r2SCAN run on cubic La3Tl in Pm-3m, no. 221, (1 0 0) surface plane finished: surface energy = 0.77 J/m2
r2SCAN run on Cu3MgFe2O8 in R-3m, (11-23) surface finished: surface energy = 1.31 J/m2
r2SCAN run on cubic Mn7O12Sm in Im-3, no. 204, (2 1 1) surface plane finished: surface energy = 1.28 J/m2
LDA run on BaPd2In in Pnma, (102) surface finished: surface energy = 0.94 J/m2
r2SCAN run on perovskite GdO3Ti, (0 0 1) surface plane finished: surface energy = 1.38 J/m2
r2SCAN run on orthorhombic CaLiP in Pnma, no. 62, (1 0 1) surface plane finished: surface energy = 0.97 J/m2
r²SCAN+rVV10 run on RaBiO2I in Cmcm, (010) surface (remark: may be polar) finished: surface energy = 1.03 J/m2
r2SCAN run on antiperovskite CFe3Sn, (1 1 0) surface plane finished: surface energy = 1.54 J/m2
r²SCAN+rVV10 run on PbTe in P63/mmc, (10-12) surface (remark: perhaps lowered by a distortion) finished: surface energy = 0.36 J/m2
r²SCAN+rVV10 run on Ca2BiO2(AsO4) in Cmc21, (221) surface finished: surface energy = 0.90 J/m2
r2SCAN run on Ag2Au3 in P4/m, (111) surface finished: surface energy = 1.04 J/m2
r²SCAN+rVV10 run on monoclinic OsSnTh2 in P21/m, no. 11, (0 0 1) surface plane finished: surface energy = 1.12 J/m2
r2SCAN run on cubic zinc fluorozirconate, (1 0 0) surface plane (remark: may be polar) finished: surface energy = 1.76 J/m2
r2SCAN run on Cu2CdGeTe2Se2 in C2, (100) surface finished: surface energy = 0.30 J/m2
r2SCAN run on Ca6VO8 in Fm-3m, (210) surface finished: surface energy = 1.11 J/m2
r2SCAN run on Y2CoRu3 in R-3m, (0001) surface finished: surface energy = 1.83 J/m2